At the ωB97M-V/C-PCM//B3LYP-D4 level, HF attack on a Si(OSiH3)(OH)F-OSiH3 cluster representing SiO2 with Si–O bond rupture in aqueous medium (extra explicit waters: 3, etchant: 1 M, mechanism: associative) (remark: this method missed its lab check) shows a Gibbs free energy of the product complex relative to the separated reactants at 25 °C of 23.3 kJ mol⁻¹.